DFT results

1. thortveitite-type Y2Si2O7, interstitial F atom: the study of a defect (r2SCAN, against HSE06's band edges, with one trapped carrier's self-interaction removed) defect's formation energy in mid-gap, under the growth that favours it 0.40 eV, mid-gap cost of interstitial F from its element -2.85 eV